crystal, symmetry, system, functional, remark, result
BeSiAsP, "I212121, #24", Nb substitutional on Si (Nb(Si)), HSE06, -, (1+/0) charge transition level above the VBM 0.40 eV; (1+/0) charge transition level below the CBM 1.12 eV; (0/1-) charge transition level above the VBM 1.29 eV; (0/1-) charge transition level below the CBM 0.24 eV
KNaTe, Pnma, Te vacancy, r2SCAN+rVV10 with HSE06 band edges, further charges may be stable, (2+/1+) charge transition level above the VBM 1.06 eV; (2+/1+) charge transition level below the CBM 1.84 eV; (1+/0) charge transition level above the VBM 2.10 eV; (1+/0) charge transition level below the CBM 0.80 eV
BaSi(PO4)2, "C2/m, #12", Ba monovacancy (V(Ba)), r2SCAN with HSE06 band edges, -, emission FWHM at room temperature for electron capture in charge state -1 0.85 eV
Na8Ga2O7, "P21/c, #14", "Na monovacancy (V(Na)), 4e site (0.16, 0.5, 0.48)", r2SCAN with HSE06 band edges, further charges may be stable, (0/1-) charge transition level above the VBM 1.64 eV; (0/1-) charge transition level below the CBM 2.34 eV
CdSiAsP, "Cc, #9", Si monovacancy (V(Si)), r2SCAN with HSE06 band edges, -, "0–0 transition energy for hole capture starting from charge state -2 1.12 eV; relaxation energy E_rel (hole capture, initial charge -2) 0.37 eV; average phonon energy for hole capture in charge state -2 19 meV; lower-bound Huang-Rhys factor for capture of a hole by the defect with charge -2 19.5; classical barrier height Eb for nonradiative h⁺ capture at q = -2 0.39 eV; vertical emission energy for radiative hole capture by the -2 state 0.76 eV"
monoclinic HfO2, P21/c, N on O's site next to Y on Hf's site, r2SCAN, -, (4+/3+) charge transition level above the VBM -0.01 eV
La3CuGeSe7, "P63, #173", Zr substitutional on La (Zr(La)), DD-RSH-CAM, -, (1+/0) charge transition level above the VBM 1.77 eV; (1+/0) charge transition level below the CBM 0.68 eV
CsHoCdTe3, "Cmcm, #63", Cd monovacancy (V(Cd)), HSE06, 4f levels left out, (0/2-) charge transition level above the VBM 0.69 eV; (0/2-) charge transition level below the CBM 1.50 eV
3R-NbSe2, -, "Se diffusing interstitially, path: the easiest", r2SCAN+rVV10 on a learned potential's paths, -, migration energy 0.50 eV
V0.35Ti0.65O2, "Pnma, #62", random solid solution, r2SCAN+U, -, average magnitude of the local V spin moment (atomic spheres) 0.78 μ_B
BiInSe3, "R3m, #160", "Pb substitutional on Bi (Pb(Bi)), under the most favorable growth conditions for the defect", r2SCAN+rVV10 with HSE06 band edges, -, midgap formation energy 0.08 eV
La2Si2O7, "P1, #1", "Al substitutional on Si (Al(Si)), Wyckoff position 1a (0.58, 0.44, 0.36)", r2SCAN with HSE06 band edges, -, emission FWHM at room temperature for electron capture in charge state 0 0.73 eV